First-principles data

amorphous InGaZnO4 of low density (5.53 g/cm³), O atom (bonded to 1 Ga and 2 Zn; 3.77 Å from the defect) at an O vacancy holding one H (charge +1; as H on metal; the missing O was bonded to 2 In and 1 Zn; nearest metals In at 2.1 Å, In at 2.1 Å, Zn at 2.7 Å, Zn at 3.6 Å and Zn at 3.6 Å) by HSE06 on r2SCAN geometries (remark: such values missed their lab check; a learned potential made the glass) -> C_Q(¹⁷O) 5.37 MHz